Simulation summary

* AgIn2Po3I (Cm): r2SCAN+rVV10 d_NN(Ag–Po) 2.80 Å, d_NN(In–I) 2.81 Å, d_NN(In–Po) 2.86 Å
* Tl3(SeO4)F (P-43m): HSE06 computed lowest direct bandgap 4.06 eV, computed electronic band gap E_g with SOC included 3.37 eV, computed spin-orbit-corrected direct band-gap energy 3.90 eV